DFT results

With r²SCAN, we obtain for Lu5YCu4 (P4/m, no. 83) a volume of 21.8 Å³ per atom.
Calculations on SrMgSi (Pnma) with r²SCAN yield a volume of 25.4 Å³ per atom.